According to PBE0, N3 Sc2 Y1 (#164) (remark: doubtful: the step to a band edge, which was taken from another method's bands, may not hold here) has a calculated minimum direct band gap of 2.504 eV.

According to hybrid DFT (HSE06), Ba1 O9 Sr2 Ti3 (#164) (+1% (11-20) biaxial strain) has a calculated minimum direct band gap of 3.462 eV.

At the HSE06@PBE level, Ga1 In1 O3 (#148) (at a pressure of 4 GPa) shows a calculated minimum direct band gap of 3.658 eV. In experiments on Ga1 In1 O3 (β-Ga2O3 type, C2/m) at ambient pressure, the band gap is 3.3 eV (approximate).

According to hybrid DFT (HSE06), BaTiO3 (Amm2) (-2.4% biaxial strain in the (001) plane) has a calculated minimum direct band gap of 3.689 eV. When unstrained BaTiO3 (tetragonal, P4mm) is measured, the smallest direct gap is 3.05 eV (single crystal, 298 K, from k^2 extrapolation, optical absorption edge).

At the PBE0 level, 2H-tungsten ditelluride shows a calculated minimum direct band gap of 2.202 eV.

According to DFT (PBEsol), HfZrO4 (Pc) has a calculated minimum direct band gap of 4.208 eV.

According to GW (G0W0@PBE), 3C-germanium carbide (+3% (001) biaxial strain) has a calculated minimum direct band gap of 3.746 eV.

According to HSE06@PBE, As2 Ge1 K2 (#72) (+3% (001) biaxial strain) has a calculated minimum direct band gap of 1.626 eV.

According to PBE0, ordered In0.5Al0.5P0.5As0.5 (#160) (lattice parameters set to InGaPAs values) has a calculated minimum direct band gap of 2.214 eV.

At the hybrid DFT (HSE06) level, Zn2SeS (P3m1) (+1% uniaxial strain along [11-20]) shows a calculated minimum direct band gap of 2.677 eV.

At the DFT (PBE) level, hexagonal barium iodide shows a calculated minimum direct band gap of 3.076 eV.

According to DFT-LDA, Al1 As3 B2 (#38) has a calculated minimum direct band gap of 0.813 eV.